Task: estimate the DFT-PBEsol result for the (0 0 1) face of AlPd8 (space group No. 139) (3.9 Å thick film).
Answer: work function φ 5.12 eV

Task: estimate the DFT-PBEsol result for the (1 1 0) face of AlCuRh2 (space group No. 225) (8.3 Å thick film).
Answer: work function φ 4.98 eV

Q: What does SG4 give for the (010) surface of Zr2Ti3N5 (space group Immm) (4.4 Å film)?
A: The work function φ is 2.43 eV.

Task: estimate the vdW-DF-cx result for the (1 1 1) face of Ir3Mn (space group No. 221) (8.7 Å thick film).
Answer: work function φ 5.04 eV

Q: What does HSEsol+SOC give for the (1 0 0) face of Zn3PtBa (space group No. 107) (4.4 Å thick film) (remark: doubtful: the cells may differ in a second way, such as a distortion that only some of them made, so their differences needn't come from the stated change)?
A: The work function φ is 2.70 eV.

Q: What does r2SCAN+SOC give for the (0 1 0) face of Pd2PtLa2 (space group No. 71) (13.3 Å thick film)?
A: The work function φ is 3.45 eV.

Task: estimate the DFT (LDA) result for the (1 1 0) face of NiInGe (space group No. 216) (4.2 Å thick film).
Answer: work function φ 4.62 eV

Task: estimate the DFT (r2SCAN) result for a (10-10)-oriented slab of AlZr6As2 (thickness ≈ 13 Å, indices referred to the ordered cell, Hf substituted for the outermost Zr).
Answer: work function φ 3.68 eV

Task: estimate the DFT (r2SCAN) result for the (11-20) face of SnVO2 (space group No. 166) (6.1 Å thick film) (remark: doubtful: the cells may be in different spin or electronic states, so their differences needn't come from the stated change).
Answer: work function φ 4.21 eV

Task: estimate the DFT-PBEsol result for the (10-10) surface of Y3IrPd2Al3 (space group P-62m) (12.1 Å film).
Answer: work function φ 3.13 eV

Q: What does hybrid DFT (HSE06) give for the (1 0 0) face of MoTa (space group No. 12) (7.9 Å thick film)?
A: The work function φ is 3.85 eV.

Task: estimate the r2SCAN+rVV10 result for the (010) surface of FeSb2 (space group Pnnm) (12.9 Å film) (remark: doubtful).
Answer: work function φ 4.91 eV

Task: estimate the r2SCAN+SOC result for the (1 0 1) face of CuZr4Sc (space group No. 123) (12.3 Å thick film).
Answer: work function φ 3.31 eV

Q: What does r2SCAN+SOC give for the (1 0 1) face of rutile WO2 (space group No. 136) (9.4 Å thick film)?
A: The work function φ is 3.86 eV.
Measurements on WO2 (P21/c) find a work function of 4.95 eV.

Q: What does DFT (r2SCAN) give for the (0 0 1) face of GaRh5Y6 (space group No. 71) (21.7 Å thick film)?
A: The work function φ is 3.35 eV.

Task: estimate the DFT (r2SCAN) result for the (0 1 0) face of In4PdIrBa2 (space group No. 38) (9.0 Å thick film).
Answer: work function φ 3.27 eV

Q: What does r2SCAN+SOC give for the (11-20) face of Ga2Au2HfLa (space group No. 187) (8.9 Å thick film)?
A: The work function φ is 4.26 eV.

Task: estimate the DFT (r2SCAN) result for the (11-20) face of Co3RhRu3 (space group No. 160) (5.2 Å thick film) (remark: doubtful).
Answer: work function φ 4.50 eV

Task: estimate the optPBE-vdW result for the (110) surface of Sc2PtSn (space group P4/mmm) (4.6 Å film).
Answer: work function φ 3.92 eV

Q: What does DFT (r2SCAN) give for the (1 0 0) face of Mo3W6Nb2 (space group No. 12) (14.2 Å thick film)?
A: The work function φ is 4.18 eV.

Q: What does DFT (r2SCAN) give for the (0 1 0) face of Ga2Mg5Ba (space group No. 71) (12.2 Å thick film)?
A: The work function φ is 3.22 eV.

Task: estimate the DFT (r2SCAN) result for a nanosheet of Ta2PdTe6 (space group No. 12) (layer count 2).
Answer: work function φ 4.80 eV

Task: estimate the hybrid DFT (HSE06) result for the (0 0 1) face of Zr4Mg3 (space group No. 139) (16.9 Å thick film).
Answer: work function φ 3.22 eV

Q: What does WC give for the (10-10) face of In2Pd4Ti3 (space group No. 164) (15.4 Å thick film) (remark: doubtful)?
A: The work function φ is 4.02 eV.

Task: estimate the hybrid DFT (HSE06) result for the (11-20) face of AlPtSr2 (space group No. 160) (10.8 Å thick film).
Answer: work function φ 2.89 eV

Task: estimate the DFT-PBEsol result for the (1 1 0) face of Ga2Pd6Sc (space group No. 12) (7.7 Å thick film).
Answer: work function φ 4.67 eV

Q: What does DFT (LDA) give for the (10-10) face of BiNa3 (space group No. 165) (13.5 Å thick film)?
A: The work function φ is 3.77 eV.

Task: estimate the DFT (LDA) result for the (1 1 0) face of CuAu (space group No. 221) (10.8 Å thick film).
Answer: work function φ 5.28 eV

Task: estimate the DFT (r2SCAN) result for the (0 0 1) face of WSTe (space group No. 216) (10.2 Å thick film).
Answer: work function φ 4.76 eV

Task: estimate the optB88-vdW result for the (110) surface of RuRh4Al5 (space group P4/mmm) (4.2 Å film).
Answer: work function φ 4.96 eV

Task: estimate the DFT (LDA) result for the (11-20) surface of ZnSn2Bi (space group R3m) (8.7 Å film).
Answer: work function φ 4.34 eV

Q: What does hybrid DFT (HSE06) give for the (1 1 0) face of Sn6In5 (space group No. 12) (10.8 Å thick film) (remark: doubtful: the cells may differ in a second way, such as a distortion that only some of them made, so their differences needn't come from the stated change)?
A: The work function φ is 4.03 eV.